{"formula": "Ti2GeO5", "sg": "Imma", "xc": "r2SCAN+U", "atomic volume [Å³/atom]": 11.9}
{"formula": "high-pressure clinoenstatite (magnesium metasilicate)", "experiment": "MgSiO3 (enstatite, Pbca): band gap = 8.8 eV (300 K, normal-incidence specular reflectance)", "xc": "DD-r2SCANH", "theoretical band gap [eV]": 8.89}